{"formula": "monoclinic Ba2LaNbO6", "sg": "C2/m, No. 12", "case": "-3.6% biaxial strain in the (001) plane, other dimensions held", "xc": "DFT-r2SCAN", "harmonic average of the effective mass of holes over crystal directions [m₀]": 2.439, "energy difference ΔE with respect to the unstrained lattice [meV per atom]": 39.16, "avg. in-plane stress (+ = tension) [GPa]": -11.62}
{"formula": "monoclinic In4AlGaSe3S3", "sg": "Cm, No. 8", "xc": "PBE+D3(BJ)", "harmonic average of the effective mass of holes over crystal directions [m₀]": 0.399}
{"formula": "trigonal Mg2ZnO3", "sg": "P-3m1, No. 164", "xc": "PBEsol+D3", "harmonic average of the effective mass of holes over crystal directions [m₀]": 1.068}
{"formula": "tetragonal Ba2SnTiO6", "sg": "P4/mmm, No. 123", "case": "+2% uniaxial strain along [100]", "xc": "DFT-PBE", "remark": "doubtful", "harmonic average of the effective mass of holes over crystal directions [m₀]": 1.155}
{"formula": "orthorhombic RbNbS3", "sg": "Amm2, No. 38", "xc": "DFT-r2SCAN", "remark": "doubtful: the gap is so narrow that the bands may be inverted", "harmonic average of the effective mass of holes over crystal directions [m₀]": 0.608}
{"formula": "tetragonal GeSi5N8", "sg": "I-4, No. 82", "xc": "DFT-PBE", "remark": "doubtful", "harmonic average of the effective mass of holes over crystal directions [m₀]": 1.337}
{"formula": "monoclinic Ge3Si3N8", "sg": "Pm, No. 6", "case": "-2.4% biaxial strain in the (100) plane", "xc": "DFT-PBE", "remark": "doubtful", "harmonic average of the effective mass of holes over crystal directions [m₀]": 9.152, "energy difference ΔE with respect to the unstrained lattice [meV per atom]": 17.93}
{"formula": "hexagonal La2ScAlO6", "sg": "P-6m2, No. 187", "xc": "DFT-r2SCAN", "harmonic average of the effective mass of holes over crystal directions [m₀]": 2.276}
{"formula": "trigonal HfZrS4", "sg": "P-3m1, No. 164", "case": "-1.6% uniaxial strain along [1-100]", "xc": "DFT (LDA)", "harmonic average of the effective mass of holes over crystal directions [m₀]": 0.587}
{"formula": "ScPb2SbO6", "sg": "P4/mmm", "case": "-3% uniaxial strain along [110]", "xc": "DFT-PBEsol", "harmonic average of the effective mass of holes over crystal directions [m₀]": 0.499, "uniaxial stress σ (positive in tension) [GPa]": -8.528}
{"formula": "rhombohedral Ge3Si11", "sg": "R3m, No. 160", "case": "-0.5% uniaxial strain along [0001]", "xc": "revTPSS", "remark": "doubtful: the gap is so narrow that the bands may be inverted", "harmonic average of the effective mass of holes over crystal directions [m₀]": 0.203}
{"formula": "tetragonal lutetium niobate", "sg": "P-4m2, No. 115", "xc": "DFT-PBEsol", "harmonic average of the effective mass of holes over crystal directions [m₀]": 1.450}